DFT-LDA gives Hf2VSSe5 in #156 a computed E_gap of 0.00 eV.